Q: What does HISS give for Li₄SrAs₂(112̄0) surface (space group No. 166) (8.7 Å film) (remark: doubtful: it includes the strain energy of another functional's geometry)?
A: The surface energy is 0.8 J/m2.

Task: estimate the PBEsol result for CoAgCu₅(112̄0) surface (space group No. 160) (3.9 Å film).
Answer: net magnetic moment 0.3 μB/atom